First-principles data

| Compound | Space group | Method | Spin polarisation near the Fermi level [%] | Shear modulus (Hill average) [GPa] | Young's modulus (Hill average) [GPa] | Elastic constant C11 [GPa] | Elastic constant C12 [GPa] | Elastic constant C13 [GPa] |
|---|---|---|---|---|---|---|---|---|
| DyFe3B2 | P6/mmm | DFT (PBEsol) | -63.36 | 73.28 | 195.5 | 314.6 | 179.4 | 177.9 |